Computed values

Within HSE06 ΔSCF on r²SCAN geometries, Hf substituting for Sn in rutile SnO2 [P4_2/mnm] (charge 0, atom: Sn with 6 O at 2.05 to 2.07 Å, 3.7 Å from the defect) (remark: such values missed their lab check, which had only other elements) is found to have a ΔBE(Sn 3d) vs. defect-free bulk of -0.01 eV.